DFT results

amorphous-phase Al$_3$O$_3$N, one triplet O2 molecule, at one cell's bottleneck, in a ring of 5 Al and 5 O atoms, centred 1.22 Å from the nearest atom of the undisturbed glass, closest contact O to O 1.98 Å | rev-vdW-DF2 on r2SCAN+rVV10 geometries (remark: not checked against measurements; a learned potential made the glass; bonds of the glass change; the search can miss sites where the gas takes an electron or reacts; for the intact gas, which may also react with the glass; the gas is partly an ion, which semilocal DFT favours; some of the gas's spin passes to the glass; a lower path may be missing) | permeation energy barrier ΔE$_{perm}$ (top of the easiest pathway through the glass, with the free gas as zero): 5.07 eV | diffusion activation energy E$_D$ (maximum along the most favourable pathway through the glass, measured from the most stable site): 3.86 eV
amorphous-phase Na$_2$Si$_2$O$_5$, one H2 molecule, at one cell's bottleneck, in a ring of 2 Na, 3 Si and 5 O atoms, centred 1.74 Å from the nearest atom of the undisturbed glass, closest contact H to O 2.01 Å | r2SCAN+rVV10 (remark: not checked against measurements; a learned potential made the glass; bonds of the glass change) | permeation energy barrier ΔE$_{perm}$ (top of the easiest pathway through the glass, with the free gas as zero): 0.61 eV | diffusion activation energy E$_D$ (maximum along the most favourable pathway through the glass, measured from the most stable site): 0.74 eV | ZPVE contribution to the permeation energy barrier: 0.15 eV
amorphous LaAlO3, one H2O molecule | r2SCAN+rVV10 (remark: not checked against measurements; a learned potential made the glass; for the intact gas, which may also react with the glass; may be too low, as a cell with no path isn't counted; in some cells the gas reacts beyond the saddle, or one of the path's saddles is unconfirmed, so the barrier may be too low, or a lower path may be missing) | barrier to permeation (highest point of the easiest path through the glass, relative to the free gas, median from one cell): 1.53 eV | barrier to permeation with zero-point energy (highest point of the easiest path through the glass, relative to the free gas, median from one cell): 1.63 eV | barrier to diffusion (highest point of the easiest path through the glass, relative to the lowest site, median from one cell): 2.66 eV | barrier to diffusion with zero-point energy (highest point of the easiest path through the glass, relative to the lowest site, median from one cell): 2.66 eV
amorphous InGaZnO4, one Kr atom, at one cell's bottleneck, in a ring of 3 In, 3 Zn and 6 O atoms, centred 2.04 Å from the nearest atom of the undisturbed glass, closest contact Kr to O 2.64 Å | PBE0-D3(BJ) on r2SCAN+rVV10 geometries (remark: not checked against measurements; a learned potential made the glass; bonds of the glass change; a lower path may be missing) | permeation energy barrier ΔE$_{perm}$ (top of the easiest pathway through the glass, with the free gas as zero): 4.69 eV | diffusion activation energy E$_D$ (maximum along the most favourable pathway through the glass, measured from the most stable site): 2.96 eV
amorphous-phase MgSiO$_3$, one N2 molecule, at one cell's bottleneck, in a ring of 3 Mg, 3 Si and 6 O atoms, centred 1.86 Å from the nearest atom of the undisturbed glass, closest contact N to O 2.41 Å | r2SCAN+rVV10 (remark: not checked against measurements; a learned potential made the glass; bonds of the glass change; one of the path's saddles is unconfirmed, so the barrier may be too low; a lower path may be missing) | permeation energy barrier ΔE$_{perm}$ (top of the easiest pathway through the glass, with the free gas as zero): 3.52 eV | diffusion activation energy E$_D$ (maximum along the most favourable pathway through the glass, measured from the most stable site): 3.26 eV | ZPVE contribution to the permeation energy barrier: 0.07 eV
amorphous-phase TiSi$_2$O$_6$, one NO molecule, at one cell's bottleneck, in a ring of 3 Ti, 4 Si and 7 O atoms, centred 1.97 Å from the nearest atom of the undisturbed glass, closest contact N to O 2.40 Å | rev-vdW-DF2 on r2SCAN+rVV10 geometries (remark: not checked against measurements; a learned potential made the glass; the search can miss sites where the gas takes an electron or reacts) | permeation energy barrier ΔE$_{perm}$ (top of the easiest pathway through the glass, with the free gas as zero): 0.62 eV | diffusion activation energy E$_D$ (maximum along the most favourable pathway through the glass, measured from the most stable site): 1.00 eV
amorphous-phase SnO$_2$, one Ar atom, at one cell's bottleneck, in a ring of 5 Sn and 5 O atoms, centred 1.59 Å from the nearest atom of the undisturbed glass, closest contact Ar to O 2.43 Å | r2SCAN+rVV10 (remark: not checked against measurements; a learned potential made the glass; bonds of the glass change; a lower path may be missing) | permeation energy barrier ΔE$_{perm}$ (top of the easiest pathway through the glass, with the free gas as zero): 5.08 eV | diffusion activation energy E$_D$ (maximum along the most favourable pathway through the glass, measured from the most stable site): 3.22 eV | ZPVE contribution to the permeation energy barrier: 0.04 eV
amorphous-phase GeSe$_2$, one CO molecule, bottleneck of one cell, d(center–nearest atom) = 1.98 Å in the unperturbed host, guest–host d$_{min}$ = 2.93 Å for O···Se | r2SCAN+rVV10 (remark: not checked against measurements; a learned potential made the glass) | permeation energy barrier ΔE$_{perm}$ (top of the easiest pathway through the glass, with the free gas as zero): 0.55 eV | diffusion activation energy E$_D$ (maximum along the most favourable pathway through the glass, measured from the most stable site): 0.76 eV | ZPVE contribution to the permeation energy barrier: 0.03 eV
amorphous-phase Si$_4$O$_5$N$_2$, one H2O molecule, at one cell's bottleneck, in a ring of 7 Si, 3 N and 4 O atoms, centred 2.07 Å from the nearest atom of the undisturbed glass, closest contact H to O 1.73 Å | r2SCAN on r2SCAN+rVV10 geometries (remark: not checked against measurements; a learned potential made the glass; for the intact gas, which may also react with the glass; a lower path may be missing) | permeation energy barrier ΔE$_{perm}$ (top of the easiest pathway through the glass, with the free gas as zero): 1.17 eV | diffusion activation energy E$_D$ (maximum along the most favourable pathway through the glass, measured from the most stable site): 1.66 eV